DFT results

1. GaP(001)-2×2:H, neutral Ge atom on Ga's site, one H per dimer, 1.18 nm² cell: rev-vdW-DF2//r2SCAN+rVV10 (remark: r2SCAN+rVV10 missed its lab check) segregation energy from the tenth atomic layer to the second atomic layer (negative if favourable) -0.39 eV, segregation energy from the tenth atomic layer to the fourth atomic layer (negative if favourable) -0.13 eV, segregation energy from the tenth atomic layer to the sixth atomic layer (negative if favourable) -0.04 eV, segregation energy from the tenth atomic layer to the eighth atomic layer (negative if favourable) -0.06 eV